DFT (r2SCAN) gives Ca$_{\mathrm{La}}^{0}$ (site 1 of 2) in CaLa$_2$Se$_4$ [P2/m] (simulation box of 28 atoms) (remark: doubtful: the moment doesn't fit the electron count, so bands are partly filled on this k-mesh) a theoretical widest gap near the Fermi level of 1.724 eV and a theoretical gap between filled and empty levels of 0.000 eV.

hybrid DFT (HSE06) gives a BeZn$_2$S$_3$(010) slab [Imm2] (11.0 Å thick) a mean distance to the nearest neighbour of 2.175 Å, a distance between the film's outermost nuclei of 9.246 Å and a shortest distance between two atoms of 2.077 Å.

DFT (PBEsol) gives N$_{\mathrm{S}}$ in Pd$_3$In$_2$S$_2$ [R$\bar{3}$m] (site fraction 1/8) a density of states within about 0.4 eV of the Fermi level of 0.414 states/eV per atom.

DFT (PBEsol) gives La$_2$IrRhAu [Pm] a density of states within about 0.4 eV of the Fermi level of 0.614 states/eV per atom, a shear modulus (Hill average) of 23.35 GPa, a Young's modulus (Hill average) of 64.68 GPa, an energy of mixing from La2Rh2Au and La2Ir2Au in the Cmmm structure of 1.542 meV/atom, a Poisson's ratio (Hill average) of 0.385 and a longitudinal speed of sound in a polycrystal of 3.312 km/s.

vdW-DF2 predicts that a two-dimensional structure of LaHBr$_2$ [P6$_3$/mmc] (layer number N = 1) has an ionization potential of 7.43 eV.

DFT (r2SCAN) predicts that the (11-20) surface of In2Al3P5 [R3m] (6.0 Å film) has a theoretical band gap of 0.82 eV.

PET-OMat-S (machine-learned potential) gives BaNiSn [P213] a volume of 28.6 Å³/atom.

DFT (PBEsol) gives YGa$_4$ [Imma] (remark: without LO-TO splitting) a highest zone-center phonon of 211 cm-1.

HSE06+D3(BJ) predicts that P$_{\mathrm{Te}}$ (site 1 of 4) in PtSTe [Pm] (site fraction 1/8) has a density of states within about 0.4 eV of the Fermi level of 0.150 states/eV per atom.

optB88-vdW gives Ni$_{\mathrm{Al}}$ (6-fold site) in sillimanite (Al$_2$SiO$_5$) (site fraction 1/8) a net spin moment of the cell of 1 μB and a largest spin moment on one atom of 0.789 μB.

DFT (r2SCAN) gives Zn substituting for V in MgVO3 [Cmcm] (25% Zn) a net spin moment of the cell of 1 μB and a largest spin moment on one atom of 0.743 μB.

r2SCAN+SOC predicts that a neutral Te interstitial in CdZnSeTe [I212121] (32-atom cell) has a theoretical widest gap near the Fermi level of 0.632 eV and a theoretical gap between filled and empty levels of 0.632 eV.